Computed values

## gaseous NiI
PBE0-D3(BJ) results
remark: spin-orbit coupling is treated only roughly
coordination bond length Ni-I, central atom to ligand: 2.349 angstrom
IAO atomic charge at the Ni center: 0.47 e
Bader charge of the central Ni atom: 0.39 e